Simulation summary

| Compound | Case | Theory | Remark | Bulk-referenced electron affinity (average of the two surfaces) [eV] |
|---|---|---|---|---|
| freestanding (-111)-oriented monoclinic ZrO2 (P21/c) thin film with a thickness of 3 cation layers | bare | HSE06 on r2SCAN+rVV10 geometries | not checked against measurements; the k-mesh can miss a band edge | 2.63 |
| freestanding (001)-oriented monoclinic HfO2 (P21/c) thin film with a thickness of 6 cation layers | with 1 H2O taken up on each face per 26 Å² cell | r2SCAN+rVV10 | not checked against measurements; sensitive to the arrangement of H; the k-mesh can miss a band edge | 2.56 |